| formula | system | functional | remark | result |
|---|---|---|---|---|
| clean (100) surface of TiN | surface Ti atom (bonded to 5 N, and to N of the adsorbate; level with the adsorbate-free surface's top heavy atom; one of 3 alike) beside the adsorbed product of the step W(NtBu)2(NMe2)2 → W(NtBu)2(NMe2)* + NMe2*, surface coverage 0.86 nm⁻² | r²SCAN ΔSCF on r²SCAN+rVV10 geometries | its lab check passed, but had no case like this; its calibration, in a metal, may not carry over; the product may have lower forms | E$_{B}$(Ti 2p3/2) (E$_{F}$ = 0, calibrated to one experimental line) 454.97 eV |
| clean C54-TiSi$_{2}$(001) slab | surface Ti atom (bonded to 7 Si, and to N of the adsorbate; 0.2 Å above the adsorbate-free surface's top heavy atom) beside reacted HfCp(NMe2)3 (split into C6H18HfN3 (on Si and Ti) and C5H5 (on Ti)), surface coverage 0.64 nm⁻² | PBEsol ΔSCF on r²SCAN+rVV10 geometries | its lab check passed, but had no case like this; the thin slab distorts; the surface is metastable, as it has a lower form; its calibration, in a metal, may not carry over; other products may be lower | E$_{B}$(Ti 2p3/2) (E$_{F}$ = 0, calibrated to one experimental line) 454.00 eV |
| hydroxylated anatase TiO2(001), with 4.7 terminal OH per nm² | Ti atom (in C11H19O2Ti; bonded to 2 O and 5 C, and to O of the surface) of the adsorbed product of the step O-Ti(C5Me5)(OMe)2* + H2O → O-Ti(C5Me5)(OH)(OMe)* + MeOH (earlier: Ti(C5Me5)(OMe)3 binds at O-H and loses OMe as MeOH), coverage 0.78 per nm² | HSE06 ΔSCF on r²SCAN+rVV10 geometries | its lab check passed, but had no case like this; the real surface's full reconstruction is left out; its calibration, in a metal, may not carry over; the product may have lower forms; less sure for a transition metal in a compound | BE(Ti 2p3/2) relative to E$_{vac}$ of the surface prior to adsorption (single-line experimental calibration) 462.46 eV |
| Ge(100)-(2×1), with one OH and one H on each dimer, and every OH on the same side of the row | Ti atom (in Cl3Ti; bonded to 3 Cl, and to O of the surface) of the adsorbed product of the step O-H* + TiCl4 → O-TiCl3* + HCl, coverage 0.78 per nm² | PBEsol ΔSCF on r²SCAN+rVV10 geometries | its lab check passed, but had no case like this; its calibration, in a metal, may not carry over; the product may have lower forms; less sure, as electrons probably drifted into a level that the hole pulls down; less sure for a transition metal in a compound | BE(Ti 2p3/2) relative to E$_{vac}$ of the surface prior to adsorption (single-line experimental calibration) 461.44 eV |
| clean (0001) surface of titanium | surface Ti atom (bonded to 2 H and 9 Ti; 0.1 Å above the adsorbate-free surface's top heavy atom) beside the adsorbed product of the step H2 → H* + H* (H2 dissociates at a bond to H), surface coverage 0.84 nm⁻² | r²SCAN ΔSCF on r²SCAN+rVV10 geometries | its lab check passed, but had no case like this; the product may have lower forms | E$_{B}$(Ti 2p3/2) (E$_{F}$ = 0, calibrated to one experimental line) 453.83 eV; Ti 2p3/2 chemical shift referenced to the substrate's own Ti 2p3/2 line 0.11 eV; initial-state contribution to the substrate-referenced titanium 2p3/2 binding-energy shift 0.25 eV; screening component of the substrate-referenced titanium 2p3/2 binding-energy shift -0.14 eV |
| bare monoclinic ZrO2(-111) | Ti atom (in I3Ti; bonded to 3 I, and to 2 O of the surface) of reacted TiI4 (split into I3Ti (on O and Zr) and I (on Zr)), coverage 0.75 per nm² | r²SCAN ΔSCF on r²SCAN+rVV10 geometries | its lab check passed, but had no case like this; its calibration, in a metal, may not carry over; other products may be lower; less sure, as electrons probably drifted into a level that the hole pulls down; less sure for a transition metal in a compound | BE(Ti 2p3/2) relative to E$_{vac}$ of the surface prior to adsorption (single-line experimental calibration) 462.10 eV |
| Al$_{2}$O$_{3}$ (amorphous, 7.2 surface OH per nm²) | Ti atom (in Cl3Ti; bonded to 3 Cl, and to O of the surface) of the adsorbed product of the step O-H* + TiCl4 → O-TiCl3* + HCl, surface coverage 0.90 nm⁻² | HSE06 ΔSCF on r²SCAN+rVV10 geometries | its lab check passed, but had no case like this; one small patch, and a learned potential made the glass; the surface is metastable, as it has a lower form; its calibration, in a metal, may not carry over; the product may have lower forms; less sure, as electrons probably drifted into a level that the hole pulls down; less sure for a transition metal in a compound | BE(Ti 2p3/2) relative to E$_{vac}$ of the surface prior to adsorption (single-line experimental calibration) 462.98 eV |
| clean (110) surface of tantalum | Ti atom (in Cl2Ti; bonded to 2 Cl, and to 3 Ta of the surface) of the adsorbed product of the step TiCl3* → TiCl2* + Cl* (earlier: TiCl4 dissociates at its bond to Cl), surface coverage 0.81 nm⁻² | PBEsol ΔSCF on r²SCAN+rVV10 geometries | its lab check passed, but had no case like this; may be in another magnetic state; its calibration, in a metal, may not carry over; the product may have lower forms; less sure for a transition metal in a compound | E$_{B}$(Ti 2p3/2) (E$_{F}$ = 0, calibrated to one experimental line) 453.44 eV |
| β-Si$_{3}$N$_{4}$ (0001) facet functionalized with NH$_{2}$ at 6.0/nm² and NH at 6.0/nm² | Ti atom (in Cl3H5HfN3Ti; bonded to 2 N and 3 Cl, and to N of the surface) of the adsorbed product of the step Hf-N-H* + TiCl4 → Hf-N-TiCl3* + HCl (earlier: HfCl4 binds at N-H and loses Cl as HCl, then NH3 replaces the grafted group's Cl with NH2, releasing HCl (three times)), surface coverage 0.67 nm⁻² | HSE06 ΔSCF on r²SCAN+rVV10 geometries | its lab check passed, but had no case like this; its calibration, in a metal, may not carry over; the product may have lower forms; less sure, as electrons probably drifted into a level that the hole pulls down; less sure for a transition metal in a compound | BE(Ti 2p3/2) relative to E$_{vac}$ of the surface prior to adsorption (single-line experimental calibration) 460.63 eV |